DFT results

At the DFT (PBEsol) level, monoclinic Na2LaYTe4 in P2/m shows a volume of 32 Å³ per atom.
According to MACE-MPA-0 (machine-learned potential), La4NiPd3Zn2 in Cm has a volume of 23 Å³ per atom.